At the optB88-vdW//rev-vdW-DF2 level, PF2O(a) → PF2(a) + O(a) on the Mo(110) facet (remark: not checked against measurements) shows a reaction energy with each species adsorbed separately of -0.81 eV.